crystal & space group & theory & remark & structural energy difference relative to the P63/m form [meV per atom] \\
\hline
willemite-II Si3N4 & I-43d & DFT (LDA) & doubtful: it includes the strain energy of another functional's geometry & 78.40 \\
gamma-Ge3N4 & Fd-3m & revTPSS & - & -7.30 \\